Formula & Symmetry & Case & Theory & Remark & Result \\
\hline
MgAl2S2Se2 & R-3m & Au substituting for Mg, under -2.4% of biaxial strain in the (0001) plane (on the ordered crystal's own axes), 1 in 4 & PBE+D3 & doubtful: the moment doesn't fit the electron count, so bands are partly filled on this k-mesh & total spin magnetic moment of the cell 0.778 Bohr magnetons; maximum local spin moment 0.168 Bohr magnetons \\
GeSiN₂O & Cm & Ga dopant on a Si site (Ga_{Si}), 1 in 6 & DFT-PBEsol & doubtful & total spin magnetic moment of the cell 0.987 Bohr magnetons \\
ordered Ga₀.₂Al₀.₈P₀.₂As₀.₈ & R3m & Ge dopant on an As site (Ge_{As}) (site 2 of 4), 1 in 16 & DFT-PBEsol & doubtful: the moment doesn't fit the electron count, so bands are partly filled on this k-mesh & total spin magnetic moment of the cell 0.556 Bohr magnetons; maximum local spin moment 0.095 Bohr magnetons \\
In2Al2P3As & Amm2 & neutral Al vacancy (next to 2 As and 2 P), 32-atom cell & r2SCAN+D3(BJ)-ATM & doubtful: the moment doesn't fit the electron count, so bands are partly filled on this k-mesh & total spin magnetic moment of the cell 1.333 Bohr magnetons; maximum local spin moment 0.193 Bohr magnetons \\
ordered In₀.₂₅Ga₀.₅Al₀.₂₅As & P-4m2 & Cd dopant on an In site (Cd_{In}), 1 in 4 & DFT-PBEsol & doubtful & total spin magnetic moment of the cell 0.248 Bohr magnetons; maximum local spin moment 0.023 Bohr magnetons \\
tantalum oxide (Ta₂O₅) & Cmmm & N dopant on an O site (N_{O}) (site 3 of 3), under +1.5% of biaxial strain in the (001) plane, 1 in 20 & DFT-PBE & - & total spin magnetic moment of the cell 1 Bohr magnetons; maximum local spin moment 0.529 Bohr magnetons \\
rutile (TiO₂) & - & neutral H in an interstitial position (Hᵢ), 24-atom cell & DFT (LDA) & doubtful & total spin magnetic moment of the cell 0.000 Bohr magnetons; maximum local spin moment 0.000 Bohr magnetons \\
ordered Ge₀.₅Si₂.₅N₄ & I-4 & neutral vacant Si site (Va_{Si}) (site 1 of 2), 28-atom cell & DFT-PBE & - & total spin magnetic moment of the cell 4 Bohr magnetons; maximum local spin moment 0.481 Bohr magnetons \\
ordered AlAs₀.₅P₀.₅ & P-4m2 & neutral vacant P site (Va_{P}), 64-atom cell & DFT-PBE & - & total spin magnetic moment of the cell 1 Bohr magnetons; maximum local spin moment 0.126 Bohr magnetons \\
ordered Ge₁.₅Si₁.₅N₄ & P-6 & O dopant on a N site (O_{N}) (next to 3 Si), 1 in 16 & RPBE+D3 & doubtful & total spin magnetic moment of the cell 0.499 Bohr magnetons; maximum local spin moment 0.022 Bohr magnetons \\
ordered WS₀.₅Se₁.₅ & P3m1 & neutral vacant W site (Va_{W}) (next to 6 Se), 24-atom cell & rVV10 & doubtful: the moment doesn't fit the electron count, so bands are partly filled on this k-mesh & total spin magnetic moment of the cell 0.724 Bohr magnetons; maximum local spin moment 0.070 Bohr magnetons \\
CdB₂HfO₆ & R-3 & Ag dopant on a Cd site (Ag_{Cd}), 1 in 4 & DFT-PBE & - & total spin magnetic moment of the cell 1 Bohr magnetons; maximum local spin moment 0.424 Bohr magnetons \\